Computed values

r²SCAN run on F5O2Y3 [No. 62], at 600 K finished: median phonon mean free path for heat conduction = 5.6 nm, median group velocity of heat-carrying phonons = 2.8 km/s, median relaxation time τ of the heat carriers = 1.9 ps
r²SCAN run on F11Hf2Y [No. 72], at 300 K finished: median phonon mean free path for heat conduction = 3.0 nm, median group velocity of heat-carrying phonons = 2.4 km/s, median relaxation time τ of the heat carriers = 1.3 ps
r²SCAN+U run on GaMgMn2O6 [No. 1], at 600 K finished: median phonon mean free path for heat conduction = 19 nm, median group velocity of heat-carrying phonons = 4.1 km/s, median relaxation time τ of the heat carriers = 3.8 ps
r²SCAN+U run on BiCrO6Ti [No. 102], at 300 K finished: median phonon mean free path for heat conduction = 64 nm, median group velocity of heat-carrying phonons = 3.4 km/s, median relaxation time τ of the heat carriers = 17 ps